Calculated properties

r2SCAN+rVV10 gives the reaction O-AlMe2* + H2O2 → O-AlMe(OMe)* + H2O (oxidant's insertion; following O-H* + AlMe3 → O-AlMe2* + CH4; the grafted Al is bonded to one O and one OH of the surface) on (101)-oriented alpha-cristobalite SiO2 with a silanol number of 4.9 OH/nm2 (all single silanols) (1.63 nm² supercell) (remark: not checked against measurements) an energy of adsorption of the unreacted species (exothermic taken as negative) of -0.90 eV, an E(separated products) − E(separated reactants) of -4.29 eV, a net energy change for adsorption plus surface reaction, starting from separated reactants and excluding product desorption of -4.91 eV and a desorption energy of the gas-phase product of 0.62 eV.